## HfN in Fm-3m, Sn migration by the vacancy mechanism, on N's site, paired with a vacancy of N, rich limits set by the pure elements or spontaneous vacancies, ignoring other compounds
RPBE on r2SCAN geometries results
remark: the same calculation in r2SCAN missed its lab check; diffusion in real samples may be far faster
activation energy of diffusion with equilibrium vacancies, Hf-rich: 2.48 eV
activation energy of diffusion with equilibrium vacancies, N-rich: 3.25 eV

## hydroxylated (101) face of α-cristobalite SiO₂ with 4.9 OH nm⁻² present as single silanols, band of the symmetric C-H stretch of CH3 bonded to O (one mode per cell) at the reacting site after the step O-HfCl3* + MeOH → O-HfCl2(OMe)* + HCl (earlier: HfCl4 binds at O-H and loses Cl as HCl), cell covering 1.6 square nanometres
rev-vdW-DF2 results
remark: not checked against measurements; the product may have lower forms
integrated IR absorption intensity per cell, polarised along the surface normal: 1.5 km/mol

## α-alumina, C-Y pair (CAl–YAl), charge +2, C1 symmetry, local vibrational mode: the highest of 3
RPBE at r2SCAN's lattice results
remark: its lab check passed, but had no case like this
ν_harm: 1409 cm^-1

## Si(100)-(2×1), with one H on each dimer atom, after adding 2.5 HCl per nm², one impact of a neutral 25 eV Ar atom, normal incidence, impact line 0.89 Å from a H atom 0.8 Å below the top and 0.40 Å from a Si atom 2.1 Å below the top, slab at 0 K
RPBE molecular dynamics results
remark: not checked against measurements; one trajectory, not a mean
max. Ar depth relative to the highest host atom (positive below, negative above): 1.86 Å
maximum recoil energy ER,max over slab atoms: 11.13 eV

## Sr-Nb co-doped m-ZrO₂ (P21/c), 6.25 cat% Sr and 12.5 cat% Nb, 0 GPa, Zr₂₆Nb₄Sr₂O₆₄ quasirandom supercell, single configuration
HSE06 results
remark: not checked against measurements
computed E_gap (counting any defect levels): 4.64 eV

## 3C-gallium phosphide, Be at an interstitial site (Beᵢ), lowest-energy state along the hop path
r2SCAN results
remark: not checked against measurements
relaxation volume ΔV_rel of the +2 charge state, Fermi energy at the valence band edge: 9.7 Å^3
relaxation volume in charge state +2 with the Fermi level at the conduction band minimum: 3.6 Å^3

## monoclinic gallium oxide, Ca-vacancy pair (CaGa–VGa), Ga sites: CN = 4 to O, d_avg = 1.84 Å, and CN = 6 to O, d_avg = 2.00 Å, M = 1 μB (q = +1), 2 μB (q = 0)
HISS results
remark: the same atoms are lower as another defect; the spin is unsure; may be a broken-symmetry spin state; the carrier's state changes on the way, so the curve is extrapolated; from an extrapolated curve; such barriers missed their lab check, and real ones can be far lower
classical thermal barrier for electron capture from the 1D configuration-coordinate model, starting charge state +1: 0.93 eV

## reaction HI* → H* + I* on Rh(111) precovered with 2.5 Me-amd per nm², 1.57 nm² cell, Me-amd: N,N'-dimethylacetamidinate
harmonic transition-state theory on rev-vdW-DF2 results
remark: this method missed its lab check on clean surfaces' barriers; the saddle is mainly another motion than the bond's breaking
log10 kf(200 °C) in s⁻¹: 12.4
log10 kf(300 °C) in s⁻¹: 12.4
log10 kf(400 °C) in s⁻¹: 12.5
log10 of the site-normalized backward rate constant in s⁻¹ at unit coverages, 300 °C: -4.6

## O vacancy with added F near the amorphous La₂O₃/amorphous SiO₂ interface, z = 0.5 Å into amorphous La₂O₃, with z = 0 at interface 1
HSE06 results
remark: one site in one model; a metastable level; includes a wider rearrangement of the stack; this method missed its lab check
E(+1/0) − EV, with EV of amorphous La₂O₃: 4.56 eV
E(0/-1) − EV, with EV of amorphous La₂O₃: 2.29 eV

## the second intermediate in the aqueous cleavage of the Si-O bond of Si(OH)3-OHf(OH)3 (a cluster model of a silicate of Hf) by H3PO4, 3 further explicit waters, etchant at 1 mol/L, associative path; at this point: adduct
B3LYP-D4/C-PCM results
internuclear distance of the scissile Si–O bond to the leaving group: 1.696 Å

## TiN/o-Hf₀.₅Zr₀.₅O₂/TiN stack in short circuit ((001)-oriented Pca2_1 film, Ti-terminated (111) electrodes), 8 cation planes thick, ordered alloy, rock-salt TiN strained to fit the film, abrupt single-domain model, polarization counted from cubic fluorite, polarized from bottom to top, with one O moved from the film's outermost layer into the electrode at the top interface, one per 79 Å², neutral cell
RPBE on r2SCAN+rVV10 geometries results
remark: the same calculation in r2SCAN+rVV10 missed its lab check; an electrode reconstructed; the defect may be spread over several sites; the film became distorted at an interface
O transfer energy from the film into the electrode: 0.20 eV

## F-43m ZnSe host with phosphorus incorporated at 3.12% of the selenium lattice positions (6.9×10²⁰ cm⁻³), periodically repeated neutral dopants, lattice constants fixed at the undoped r2SCAN values, no SOC
HSE06 on r2SCAN geometries results
remark: this method missed its lab check
optical band gap widening of the undoped host with the same number of holes in the rigid-band model: 0.279 eV
optical m* (undoped host, RBA, same hole density p): 0.672 m0
unscreened plasma frequency ħω_p (rigid-band model of the undoped host, same hole density): 1.19 eV

## amorphous Si3N4 with 4.3 NH2 and 4.3 NH per nm², band of the symmetric Si-C stretch of CH3 bonded to Si (one mode per cell) at the reacting site after the step N-H* + SiMe3(NMe2) → N-SiMe3* + HNMe2, 1.2 nm² cell
PBEsol results
remark: not checked against measurements; one small patch, and a learned potential made the glass; the product may have lower forms; less sure, as it couples to atoms that were held
integrated IR absorption intensity per cell, polarised along the surface normal: 0.1 km/mol

## interstitial O near the interface of orthorhombic Hf0.5Zr0.5O2(100) on amorphous SiO2, 1.6 Å into the orthorhombic Hf0.5Zr0.5O2 from interface 2, bonded to 2 Hf + 1 O + 1 Zr at charge +2, bonded to 1 Hf + 2 Zr at charge -2, Fermi level at the VBM of orthorhombic Hf0.5Zr0.5O2, against O2 molecules
HISS results
remark: one site in one model; includes a wider rearrangement of the stack; the defect moves or rebonds away from this site; not checked against measurements
ΔHf (q = -1): 4.25 eV
ΔHf (q = -2): 6.26 eV

## amorphous InGaZnO₄ with a surface OH concentration of 6.9 per nm², reaction O-SiH2Cl* + H2O → O-SiH2(OH)* + HCl (co-reactant's ligand exchange; following O-H* + SiH2Cl2 → O-SiH2Cl* + HCl; the grafted Si is bonded to one O of the surface), cell cross-section 1.16 nm² parallel to the surface
HSE06-D3(BJ)//r2SCAN+rVV10 results
remark: r2SCAN+rVV10 missed its lab check on barriers; one patch of a glass that a learned potential made; other bonds change too; the saddle covers only part of the step
activation energy from the adsorbed state: 1.20 eV
saddle-point energy relative to the separated reactants: 0.47 eV
activation energy of the reverse reaction starting from an intermediate: 1.10 eV

## SiMe3(NHSiMe3) adsorbed on θ-TaN(0001), with a full layer of NH in the places of the next N, coverage 1.12 × 10¹⁴ cm⁻², molecular state
r2SCAN+rVV10 results
remark: not checked against measurements; an idealized termination
ΔE_ads (negative means binding): -0.78 eV